{"formula": "monoclinic NbTa4Mo", "sg": "C2/m", "case": "lattice fixed to that of NbW4Mo", "xc": "PBEsol", "bulk modulus [GPa]": 285}
{"formula": "tetragonal BaLuTe2Br", "sg": "P4/mmm", "xc": "r2SCAN", "bulk modulus [GPa]": 41}
{"formula": "tetragonal Ta8Ru3In", "sg": "P4/mmm", "xc": "MACE-MPA-0 (machine-learned potential)", "bulk modulus [GPa]": 212}
{"formula": "tetragonal BeIn2SiN4", "sg": "I-42m", "xc": "PBEsol", "bulk modulus [GPa]": 169}